Q: What does PBEsol give for a 2D sheet of TiSSe (+2% uniaxial strain in its plane, at right angles to a shortest lattice vector)?
A: The work function φ is 5.45 eV.

Task: estimate the MS0 result for Pt7Al (Fm-3m) (at 4 GPa) (remark: doubtful).
Answer: D(E) averaged from about 0.2 eV below to about 0.2 eV above E<sub>F</sub> 0.973 states/eV per atom

Task: estimate the r²SCAN result for Y<sub>3</sub>P<sub>2</sub>Bi (P-3m1) (at 1 GPa).
Answer: D(E) averaged from about 0.4 eV below to about 0.4 eV above E<sub>F</sub> 0.208 states/eV per atom

Q: What does optB88-vdW give for Sr2SnO4 (P21/c) (-0.8% uniaxial strain along [010]) (remark: doubtful)?
A: The directional harmonic mean hole mass ⟨1/m<sub>h</sub>*⟩⁻¹ is 3.711 mₑ.

Q: What does PBEsol give for RuCo<sub>4</sub> (I4/m)?
A: The magnetic moment is 0.71 μB per atom.

Q: What does r²SCAN+rVV10 give for MnI<sub>2</sub> (C2/m)?
A: The atomic volume is 33.4 A^3/atom.

Task: estimate the HSE06 result for KBaSb (F-43m).
Answer: theoretical energy gap 1.78 eV

Task: estimate the LDA result for Zn<sub>2</sub>Sc<sub>3</sub>AlO<sub>8</sub> (R-3m).
Answer: electron effective mass 0.37 mₑ

Task: estimate the r²SCAN result for BTe<sub>3</sub>O<sub>3</sub>F<sub>15</sub> (P6<sub>3</sub>/m).
Answer: theoretical E<sub>g</sub> (direct) 5.289 eV

Task: estimate the vdW-DF-cx result for C12H36Cl12O6S6Tc3 (P-1).
Answer: highest spin moment of any atom 2.337 μB

Task: estimate the LDA result for PdPt2NiGe2 (P3m1) (+3% uniaxial strain along [1-100], other dimensions held).
Answer: D(E) averaged from about 0.2 eV below to about 0.2 eV above E<sub>F</sub> 0.406 states/eV per atom

Q: What does MACE-MPA-0+D3(BJ) (machine-learned potential) give for Er<sub>2</sub>CCl<sub>2</sub> (P-3m1)?
A: The elastic stiffness coefficient c<sub>44</sub> is 8.40 GPa and the polycrystalline Poisson's ratio ν (Hill average) is 0.226.